{"formula": "Hf2ZrTiN4", "sg": "P-1", "case": "S substituting for N (next to 3 Hf, 1 Ti and 2 Zr), 1 in 16", "xc": "MACE-MPA-0 (machine-learned potential)", "substitution energy [eV]": 2.24}
{"formula": "Mg3Ca", "sg": "Fm-3m", "case": "Au on the Mg site (next to 8 Mg), on 1 of 24 sublattice sites", "xc": "r2SCAN", "substitution energy [eV]": -0.78}
{"formula": "MoNbS4", "sg": "P-6m2", "case": "Ta on the Nb site, +3% biaxial strain in the (0001) plane, 1/4 doping", "xc": "PBE+D3(BJ)", "substitution energy [eV]": -0.06}
{"formula": "Na2Ga2Se3", "sg": "C2/m", "case": "Cl substituting for Se (site 1 of 2), 1 in 12", "xc": "PBE+D3", "remark": "doubtful: it includes the strain energy of another functional's geometry", "substitution energy [eV]": 0.40}
{"formula": "Ta2NbN3", "sg": "Amm2", "case": "Cl substituting for N (next to 2 Nb and 4 Ta), 1 in 15", "xc": "MACE-MPA-0 (machine-learned potential)", "substitution energy [eV]": 4.17}
{"formula": "Al2GaSb3", "sg": "P3m1", "case": "Sn on the Sb site (next to 1 Al and 3 Ga), on 1 of 12 sublattice sites", "xc": "r2SCAN", "substitution energy [eV]": 0.97}
{"formula": "PdTiGe", "sg": "P-62m", "case": "Sn on the Ge site (next to 6 Pd and 3 Ti), on 1 of 9 sublattice sites", "xc": "PET-OMAD-S (machine-learned potential)", "substitution energy [eV]": 0.80}
{"formula": "Al2NP", "sg": "P3m1", "case": "O substituting for N (site 1 of 3), 1 in 9", "xc": "SevenNet-l3i5 (machine-learned potential)", "substitution energy [eV]": -2.25}